First-principles data

amorphous In-Ga-Zn-O (In:Ga:Zn = 3:2:1), Ga atom (bonded to 4 O; to 5 O without the defect; 2.30 Å from the defect) at an O vacancy (charge +2; the missing O was bonded to 1 In and 2 Ga; nearest metals In at 2.3 Å, Ga at 2.3 Å, Ga at 2.4 Å, In at 2.9 Å and In at 3.4 Å)
functional: DFT (r2SCAN)
remark: such values missed their lab check; a learned potential made the glass; includes a lasting rearrangement of the glass
NQCC C_Q for Ga-71: 29.5 MHz
ηQ: 0.21